Calculated properties

Crystal  Space group  System  lab value  Theory  Remark  Result
ZnAl2S4  I-4, No. 82  Ge substituting for Al (site 1 of 2), 10% Ge doping  -  DFT (r2SCAN)  -  net spin moment of the cell 0.999 μB; largest spin moment on one atom 0.190 μB
Sn3CGe2 (11-20) surface  P3m1, No. 156  4.1 Å slab  -  DFT (r2SCAN)  -  calculated band gap 0.60 eV
MnP-type PtGe  Pnma  (010) surface, 7.4 Å film  -  DFT (PBEsol)  -  mean distance to the nearest neighbour 2.462 Å; distance between the film's outermost nuclei 5.708 Å; shortest distance between two atoms 2.434 Å
ordered W0.5Mo0.5N (11-20) surface  P3m1, No. 156  5.9 Å slab  -  DFT (r2SCAN)  -  electron affinity 3.97 eV
tungstenite (WS2)  P63/mmc, No. 194  neutral W antisite on the S site, in the tungsten-rich limit, using a cell of 24 atoms  -  MACE-MPA-0 (machine-learned potential)  doubtful: it includes the strain energy of another functional's geometry  formation energy 4.17 eV
rutile CrO2  P42/mnm  -  saturation moment per atom 0.67 μB (rutile, 0 K)  DFT (LDA)  -  net magnetic moment 0.67 μB/atom
Li2AgBi  F-43m, No. 216  -  -  DFT (r2SCAN)  -  calculated band gap 0.00 eV
ThTl3 (111) surface  Pm-3m, No. 221  11.0 Å slab  bulk ThTl3 (Pm-3m): band gap 0 eV (a metal, no gap)  r²SCAN+SOC  -  calculated band gap 0.00 eV
Nb3TiN4  P-6m2, No. 187  C substituting for N (next to 6 Nb), 25% C doping  -  DFT (r2SCAN)  -  density of states within about 0.4 eV of the Fermi level 0.508 states/eV per atom
Cu2ScAlO4  P-3m1, No. 164  N substituting for O (next to 1 Cu), 1/16 substitution  -  DFT (PBEsol)  -  lattice constant a 3.031 Å; lattice constant c 11.41 Å; mean distance from the doped site to its nearest neighbour 1.772 Å; change in volume per atom 0.212 %
KNaBi8O12I2  Immm  -  -  DFT (PBE)  doubtful  hole mass (harmonic mean over directions) 1.489 m_e
ZnCd5S6  P31m, No. 157  -  -  SevenNet-0 (machine-learned potential)  -  formation energy -0.66 eV/atom